Simulation summary

formula	symmetry	system	functional	remark	result	expt.
TaTi3Si4	Pmmm	-	DFT (PBEsol)	-	DOS within ~0.2 eV of E_F 0.577 states/eV per atom	-
GaAlB2N4	P3m1	-	r²SCAN+rVV10	-	DOS within ~0.2 eV of E_F 0.329 states/eV per atom	-
Ba3Mg2Bi3	P-4m2	at 1.5 GPa	DFT (PBE)	doubtful: the average over energy may be far from the value at the Fermi level itself, and can even change the other way	DOS within ~0.2 eV of E_F 0.376 states/eV per atom	-
PtNi3GeSi3	Pm	-1% biaxial strain in the (001) plane	DFT (PBE)	-	DOS within ~0.2 eV of E_F 0.310 states/eV per atom	-
BaCuP	P63/mmc	+0.5% uniaxial strain along [0001]	DFT (r2SCAN)	-	DOS within ~0.2 eV of E_F 0.176 states/eV per atom	-
Nb2O3Se	P3m1	+3% biaxial strain in the (0001) plane, other dimensions held	PBE+D3(BJ)	-	DOS within ~0.2 eV of E_F 0.998 states/eV per atom; E_strain 31.02 meV atom⁻¹; average in-plane stress (σ_xx + σ_yy)/2 (tensile > 0) 11.33 GPa	-
ZrTaCN	P3m1	-1.5% biaxial strain in the (0001) plane	r²SCAN+rVV10	-	DOS within ~0.2 eV of E_F 0.214 states/eV per atom; mean Fermi velocity ⟨v_F⟩ 5.450 10⁵ m/s	-
CoAg	Pm-3m	-	DFT (PBE)	-	DOS within ~0.2 eV of E_F 1.270 states/eV per atom; mean Fermi velocity ⟨v_F⟩ 2.683 10⁵ m/s; spin polarisation of the electronic states near the Fermi level -77.78 %; maximum site-projected spin moment 1.761 Bohr magnetons; structural energy difference relative to the Cmmm form 67.10 meV atom⁻¹	-
Bi2RuFeO6	C2/m	at 1.5 GPa	DFT (r2SCAN)	-	DOS within ~0.2 eV of E_F 0.306 states/eV per atom; spin polarisation of the electronic states near the Fermi level -86.97 %; maximum site-projected spin moment 3.997 Bohr magnetons	-
Ni	Fm-3m	-	AM05	-	DOS within ~0.2 eV of E_F 1.664 states/eV per atom; mean Fermi velocity ⟨v_F⟩ 2.862 10⁵ m/s; spin polarisation of the electronic states near the Fermi level -80.14 %; G_H 109.3 GPa; E_VRH 282.5 GPa; elastic constant C11 315.2 GPa	shear modulus 76 GPa (typical value), Young's modulus 207 GPa (fcc, average), C11 247 GPa (fcc)
HfTa3C4	C2/m	+2% biaxial strain in the (100) plane, other dimensions held	DFT (PBE)	-	DOS within ~0.2 eV of E_F 0.304 states/eV per atom	-
Pd3GaBiS2	R-3m	+3% biaxial strain in the (10-10) plane, other dimensions held	DFT (PBEsol)	-	DOS within ~0.2 eV of E_F 0.436 states/eV per atom	-